formula, system, functional, remark, result
antipolar Pbca ZrO2 co-doped with 12.5% Y and 6.25% Ce on the cation sublattice and charge-compensated by 3.12% vacancies on the O sublattice, "stress-free, one quasi-random Zr26Y4Ce2O62 cell", GGA-PBEsol, not checked against measurements; the antipolar phase is strongly distorted, calculated band-gap energy (counting any defect levels) 1.92 eV
anatase TiO2 with 2 La for Ti and 1 O vacancy in 12 formula units, "lowest arrangement found, stress-free, space group P1", HSE06 on r2SCAN+rVV10 geometries, not checked against measurements; the anatase cell is partly reconstructed, calculated band-gap energy 4.58 eV
"Pca2_1 HfO2:Mo with 12.5% Mo and 6.25% charge-compensating vacancies, both on the cation sublattice", "stress-free, one quasi-random Hf26Mo4O64 cell", HSE06, not checked against measurements, calculated band-gap energy (counting any defect levels) 3.73 eV
monoclinic Hf0.5Zr0.5O2 (P21/c) alloyed with Ti at 18.8% of the metal sites, "stress-free, one quasi-random Hf13Zr13Ti6O64 cell", HSE06, not checked against measurements, calculated band-gap energy (counting any defect levels) 4.73 eV